a free-standing (001) film of 6 cation layers cut from polar orthorhombic (Pca21) HfO2 (polar axis c, 1×2 cell, with 2 × (OH⁻ added on the positive face and H⁺ added on the negative face), doped with 1 N for O and 1 F for O per 52 Å² cell, dopants in the outermost cation layer at the polarization's negative face) was studied in r2SCAN+rVV10 (remark: not checked against measurements; sensitive to the arrangement of H; the k-mesh can miss a band edge), where its ionization energy (IE) of the surface toward which the polarization points equals 6.89 eV, its VBM depth below the vacuum level of the negative polar face equals 6.72 eV, its depth of the conduction band minimum below the vacuum level of the positive polar face equals 2.77 eV, its Eea (negatively polarised face) equals 2.61 eV and its calculated E_gap (counting any surface states) equals 4.12 eV. a slab model of the tetragonal ZrO₂ (001) surface (P42/nmc, free-standing, 5 cation layers) (indexed on a 3.6 × 3.6 × 5.2 Å cell, bare) was studied in HSE06 on r2SCAN+rVV10 geometries (remark: not checked against measurements; the k-mesh can miss a band edge), where its E_vac − E_VBM averaged over both surfaces equals 8.32 eV, its EA (average of both surfaces) equals 3.31 eV and its calculated E_gap (counting any surface states) equals 5.02 eV. Within one-shot HSE06 on r2SCAN+rVV10 orbitals and geometries, a freestanding (001)-oriented Hf₀.₅Zr₀.₅O₂ thin film 2 cation layers thick, cut from the ferroelectric orthorhombic Pca2_1 phase (polar axis c, Hf and Zr in alternate planes, in-plane lattice relaxed, with areas as cut, bare, faces named by its polarization as cut) (remark: not checked against measurements; the film left that phase as it relaxed, and what it became depends on the search; the k-mesh can miss a band edge) is found to have an ionization energy (IE) of the surface toward which the polarization points of 9.44 eV, a VBM depth below the vacuum level of the negative polar face of 9.44 eV, a depth of the conduction band minimum below the vacuum level of the positive polar face of 2.85 eV, an Eea (negatively polarised face) of 2.85 eV and a calculated E_gap (counting any surface states) of 6.58 eV.